Calculated properties

1. Fe3Pt (P63/mmc), (0001)-oriented surface, 10.6 Å slab: MEAM (force field) E_surf 2.32 J m-2
2. Ca2Pb (dicalcium plumbide) (Pnma), (100)-oriented surface, 11.0 Å slab: PET-OMat-S+D3(BJ) (machine-learned potential) E_surf 0.77 J m-2
3. Y4ScS4 (I4/m), (100)-oriented surface, 8.4 Å slab: r2SCAN+SOC E_surf 0.93 J m-2
4. HfNi8 (I4/mmm), (100)-oriented surface, 7.6 Å slab: PET-OMat-S (machine-learned potential) E_surf 2.42 J m-2
5. Sn2Se3 (tin sesquiselenide) (Pnma), (010)-oriented surface, 8.0 Å slab: DFT-PBEsol E_surf 0.33 J m-2
6. Ga3Al2P5 (C2), (100) surface, 17.2 Å film: DFT-PBEsol E_surf 1.34 J m-2
7. CdZn2SeTe2 (I-4m2), (100)-oriented surface, 6.4 Å slab: HSEsol (remark: doubtful: it includes the strain energy of another functional's geometry) E_surf 0.35 J m-2
8. CsAsH2 (Cm), (010)-oriented surface, 8.9 Å slab: WC (remark: doubtful: it includes the strain energy of another functional's geometry) E_surf 0.15 J m-2
9. RhCoP (P4/nmm), (101)-oriented surface, 9.0 Å slab: DFT-r2SCAN E_surf 1.97 J m-2
10. BaCaNi (P21/m), (010) surface, 10.4 Å film: PET-OMat-S (machine-learned potential) E_surf 0.42 J m-2
11. Zr2Pt2GaSb (I-42d), (110)-oriented surface, 8.8 Å slab: revTPSS (remark: doubtful: it includes the strain energy of another functional's geometry) E_surf 1.85 J m-2
12. HfPtPd2 (I4/mmm), (100)-oriented surface, 7.9 Å slab: DFT-PBEsol E_surf 2.25 J m-2